Compound; System; Functional; Remark; Result
(110)-oriented molybdenum with 10.7 × 10¹⁴ fluorine atoms/cm² added to its bare surface; recoil ejection of F from the surface, outermost surface F, 2-fold coordinated to Mo, kicked straight out along the normal, lateral cell area 0.84 nm², 0 K; r²SCAN molecular dynamics; not checked against measurements; "residual outward Ek of escaped F (est., E_recoil = 5.576 eV) 0.23 eV; residual outward Ek of escaped F (est., E_recoil = 7.602 eV) 2.26 eV"
fluorine-modified reconstructed m-HfO2(001), with O replaced by 2 F (0.9 per 100 Å²); recoil ejection of F from the surface, outermost surface F, 2-fold coordinated to Hf, kicked straight out along the normal, lateral cell area 1.06 nm², 0 K; r²SCAN molecular dynamics; "not checked against measurements; the fragment may still share charge with the slab where its flight was stopped"; residual outward Ek of escaped F (est., E_recoil = 8.717 eV) 0.40 eV
HF-treated Si(111) (starting termination of one H per top Si, uptake of 5.2 HF per nm²); recoil ejection of F from the surface, momentum imparted along the outward normal to the topmost atom, F, held to the surface by 1 F-Si bond, 1.15 nm² surface cell at 0 K; r²SCAN molecular dynamics; not checked against measurements; "residual outward Ek of escaped F (est., E_recoil = 8.741 eV) 0.15 eV; residual outward Ek of escaped F (est., E_recoil = 9.772 eV) 1.61 eV"